{"formula": "LiBaPO4", "sg": "P31c", "case": "holes", "xc": "HSE06 with spin–orbit coupling", "Seebeck coefficient at 300 K (doping 1e+18 per cm³) [μV/K]": 663, "Seebeck coefficient at 300 K (doping 1e+19 per cm³) [μV/K]": 466, "Seebeck coefficient at 300 K (doping 1e+20 per cm³) [μV/K]": 276, "Seebeck coefficient at 300 K (doping 1e+21 per cm³) [μV/K]": 123}
{"formula": "Ba2GaSnAs", "sg": "P2_1/m", "case": "300 K", "xc": "r2SCAN+rVV10", "lattice thermal conductivity within one 100 nm grain (a) [W/(m K)]": 0.69, "lattice thermal conductivity within one 100 nm grain (b) [W/(m K)]": 2.1, "lattice thermal conductivity within one 100 nm grain (c) [W/(m K)]": 0.85}
{"formula": "HoSI", "sg": "Pmmn", "case": "at 300 K", "xc": "r2SCAN+rVV10", "lattice thermal conductivity [W/(m K)]": 2.4, "isotopically pure lattice thermal conductivity [W/(m K)]": 2.5, "lattice thermal conductivity in 100 nm grains [W/(m K)]": 1.9, "lattice thermal diffusivity [mm²/s]": 2.1, "isochoric heat capacity [MJ/(m³ K)]": 1.18, "heat capacity weighted anharmonic linewidth percent of frequency": 1.8}
{"formula": "LaYIn2Se4", "sg": "P2/m", "xc": "r2SCAN+rVV10", "highest phonon frequency [cm-1]": 209, "highest longitudinal phonon frequency at gamma [cm-1]": 209, "mean phonon frequency [cm-1]": 102, "Debye temperature of the mean phonon frequency [K]": 196, "widest phonon gap [cm-1]": 0, "zero point energy [meV/atom]": 19.0}
{"formula": "Bi2MnRuO8", "sg": "Cmmm", "xc": "r2SCAN+U", "mean phonon frequency [cm-1]": 312, "Debye temperature of the mean phonon frequency [K]": 598, "widest phonon gap [cm-1]": 36, "zero point energy [meV/atom]": 57.9, "isochoric specific heat at 298 K [J/(g K)]": 0.345}
{"formula": "Hf2Pd", "sg": "I4/mmm", "xc": "r²SCAN", "highest phonon energy [meV]": 22}
{"formula": "HfFeIrAl", "sg": "F-43m", "case": "hole transport", "xc": "r2SCAN with spin–orbit coupling", "remark": "The undoped crystal's own electrons and holes change the coefficient by 10 μV/K or more up to 10¹⁹ per cm³ at 600 K and up to 10²⁰ at 900 K, and the second set's often at heavier doping and lower temperature too. Those values hang on the gap, and on giving electrons and holes the same relaxation time. HSE06 gives these bands a gap of 1.40 eV", "Seebeck coefficient at 300 K (doping 1e+18 per cm³) [μV/K]": 427, "Seebeck coefficient at 300 K (doping 1e+19 per cm³) [μV/K]": 235, "Seebeck coefficient at 300 K (doping 1e+20 per cm³) [μV/K]": 86, "Seebeck coefficient at 300 K (doping 1e+21 per cm³) [μV/K]": 38}
{"formula": "LaAsTe", "sg": "Pnma", "xc": "r2SCAN with spin–orbit coupling", "remark": "The undoped crystal's own electrons and holes change the coefficient by 10 μV/K or more up to 10¹⁸ per cm³ at 300 K, up to 10¹⁹ at 600 K and up to 10²⁰ at 900 K, and the second set's often at heavier doping and lower temperature too. Those values hang on the gap, and on giving electrons and holes the same relaxation time. r2SCAN usually makes a gap too narrow. HSE06 gives these bands a gap of 0.39 eV", "undoped Seebeck coefficient (c, 300 K) [μV/K]": -272, "undoped Seebeck coefficient (c, 600 K) [μV/K]": -109, "undoped Seebeck coefficient (c, 900 K) [μV/K]": -37}
{"formula": "AgBi2RhO6", "sg": "R3", "case": "300 K", "xc": "r²SCAN", "cubic forces at classical thermal displacements percent of harmonic": 17, "four phonon percent of heat carrying phonons scattering": 14, "tunnelling percent of conductivity": 25}
{"formula": "zirconium monosulfide", "sg": "P4/nmm", "xc": "r²SCAN", "thermal expansion at 300 K (a) [ppm/K]": 17.5, "thermal expansion at 300 K (b) [ppm/K]": 17.5, "thermal expansion at 300 K (c) [ppm/K]": 1.6}
{"formula": "InAs3O9", "sg": "Cc", "xc": "r²SCAN", "strongest Raman line [cm-1]": 963, "strongest Raman line percent of area": 15, "strongest Raman line efficiency [×10⁻⁹ per cm per sr]": 94, "total Raman efficiency [×10⁻⁹ per cm per sr]": 610, "mean electronic permittivity": 3.02}
{"formula": "nitratine (nitrate of soda)", "xc": "r²SCAN", "highest phonon frequency [cm-1]": 1487, "highest longitudinal phonon frequency at gamma [cm-1]": 1487, "mean phonon frequency [cm-1]": 509, "Debye temperature of the mean phonon frequency [K]": 977, "widest phonon gap [cm-1]": 450, "zero point energy [meV/atom]": 94.7}